First-principles data

DFT (PBEsol) gives Cu4C4N4Se3S (R3m) an effective mass of electrons of 0.49 m_0. HSE06 hybrid DFT predicts that Rb2TeBrCl3I2 (Cm) (remark: doubtful) has an effective mass of electrons of 0.72 m_0. r2SCAN meta-GGA predicts that ScHOSe (P21/m) has an effective mass of electrons of 1.24 m_0. MS1 predicts that AlYO3 (C2/m) has an effective mass of electrons of 0.47 m_0. HSE06+D3(BJ) predicts that a sheet of Ga4Se3S (C2/m) (1 layer) has an effective mass of electrons of 0.28 m_0. HSE06 hybrid DFT predicts that orthorhombic ZrTiNi₂InSb (Fdd2, orthorhombic) (remark: doubtful) has an effective mass of electrons of 0.42 m_0. HISS+SOC gives orthorhombic MoSSe (Pnnm, orthorhombic) (remark: doubtful) an effective mass of electrons of 0.52 m_0. HSE03 gives triclinic B₅P₂AsBiSb (P1, triclinic) an effective mass of electrons of 0.27 m_0.